With HSE06+D3, we obtain for SbSe2 (space group C2/m) (+2% biaxial strain in the (001) plane) a calculated bandgap of 1.24 eV. With HSE12s, we obtain for HfN₂SiZr₄ (space group P6̄m2) (in the Ti₄HfSiN₂ lattice) a calculated bandgap of 0.00 eV. Calculations on Ge₂N₂O (space group Cmc2₁) (uniaxial strain ε = +2% along [010]) with mBJ yield an electron band mass of 0.38 m_0. Calculations on O₄Sn₂Ti (space group P4₂/mbc) ((001) plane strained biaxially by +4.5%, remaining dimensions unchanged) with GGA-PBEsol yield an electron band mass of 1.04 m_0. Calculations on TiCuAl2 (space group P4/mmm) with r²SCAN yield a mass density of 4.754 g/cm³, an average distance from each atom to its closest neighbor of 2.627 Å, a lattice parameter a of 2.859 Å, a unit-cell parameter c of 7.069 Å and a Cu-site bond length averaged over the 12 nearest neighbours of 2.663 Å. Calculations on Al₂GeMgO₆ (space group R3) (in the MgAl₂SnO₆ lattice) with HSE yield an average distance from each atom to its closest neighbor of 1.915 Å and a Ge-site bond length averaged over the 6 nearest neighbours of 1.933 Å. With GGA-PBEsol, we obtain for Ta2HfVC3 (space group Cm) a reflectance R at λ = 589 nm of 51.91 %, a n at 589 nm of 3.588 and a n at 193 nm of 1.915. With LAK, we obtain for Sn₃Te₄ (space group R3̄m) (biaxially strained by +1.5% in the (0001) plane) an electronic density of states near the Fermi level (within about 0.2 eV) of 0.206 states/eV per atom. With GFN1-xTB (tight binding), we obtain for ordered Sn₀.₂₅Ge₀.₇₅ (space group R3m) an average volume per atom of 26.3 Å^3/atom. Calculations on α-cobalt (space group P6₃/mmc) (UUDD spin arrangement) with SOGGA yield a net magnetic moment μ of 0.00 Bohr magnetons per atom. When Co (P63/mmc) is measured, the saturation moment per atom is 1.72 μB (from saturation magnetisation). With HSE, we obtain for Al₇Au₂Y₃ (space group R3̄m) an electronic density of states near the Fermi level (within about 0.4 eV) of 0.290 states/eV per atom. With PET-OMat-S (machine-learned potential), we obtain for AlRu₅W₄ (space group P4/mmm) a stiffness matrix element C44 of 150.1 GPa, a ν_VRH of 0.322, a longitudinal sound velocity vl (polycrystalline) of 5.420 km s⁻¹, a shear sound speed (polycrystalline) of 2.777 km s⁻¹ and a Debye characteristic temperature from elastic data of 377.8 K. With GGA-PBEsol, we obtain for La4FeCuCo2Ge8 (space group Cm) (at 2.5 GPa) a calculated bandgap of 0.00 eV. With SevenNet-l3i5 (machine-learned potential), we obtain for LiCuPb2Cl6 (space group R3) an isotropic shear modulus μ (Hill approximation) of 6.46 GPa, a Young's modulus (Voigt–Reuss–Hill average) of 17.35 GPa, a stiffness matrix element C11 of 33.44 GPa, a stiffness matrix element C12 of 21.42 GPa, a stiffness matrix element C13 of 11.94 GPa and a stiffness matrix element C33 of 19.72 GPa. With MACE-MPA-0 (machine-learned potential), we obtain for Cd₃Hg₂Se₄Te (space group Imm2) an isotropic shear modulus μ (Hill approximation) of 13.24 GPa, a Young's modulus (Voigt–Reuss–Hill average) of 35.58 GPa, a ν_VRH of 0.343, a longitudinal sound velocity vl (polycrystalline) of 3.000 km s⁻¹, a shear sound speed (polycrystalline) of 1.465 km s⁻¹ and a Debye characteristic temperature from elastic data of 154.7 K. Calculations on barium platinate (BaPtO₃) (space group P6₃/mmc) (in the BaNiO₃ lattice) with DD-r²SCANH yield a calculated bandgap of 2.40 eV. With GGA-PBEsol, we obtain for ordered MgS₀.₂₅Se₀.₇₅ (space group Amm2) (biaxially strained by +1.2% in the (001) plane) an electron band mass of 0.20 m_0. Calculations on Mo₃Nb₅ (space group P4/mmm) with GGA-PBEsol (remark: doubtful: it relaxed to a cell whose proportions differ from the given one's by over 8%) yield an electronic density of states near the Fermi level (within about 0.4 eV) of 0.826 states/eV per atom and a highest Γ-point phonon frequency of the simulation cell of 253.7 cm^-1. With LDA, we obtain for Ir₇Sn (space group Fm3̄m) (in the Pt₇Sn lattice) a calculated bandgap of 0.00 eV. Calculations on NiPdSnSr (space group P6̄m2) with SevenNet-0 (machine-learned potential) (remark: without LO-TO splitting) yield an ω_max(Γ) of 189 cm^-1. With GW (G0W0@r²SCAN), we obtain for carbonyl sulfide (COS) (space group R3m) (at 1.5 GPa) a calculated bandgap of 8.25 eV. With r²SCAN, we obtain for BaSnCuSe3 (space group P21/m) a minimum first-shell coordination distance d_min of Se of 2.424 Å and a first-shell Se bond distance (max.) of 2.900 Å. Calculations on C2H7N3O2 (space group P-1) (at 1 GPa) with r²SCAN+D4 yield a calculated bandgap of 3.95 eV. Calculations on CdCu₃O₆Sn₂ (space group P4mm) with mTASK (remark: doubtful: a missing or small moment may come from starting with too little spin, or none) yield an electronic density of states near the Fermi level (within about 0.4 eV) of 0.215 states/eV per atom.